Calculations on cubic Ag$_{3}$Pt in Pm-3m with EAM (force field) yield an energy of mixing from Pt and Ag in the Fm-3m structure of 239.8 meV/atom.